DFT results

- BaSrTiRuO6 (F-43m): PBEsol formation energy -2.57 eV/atom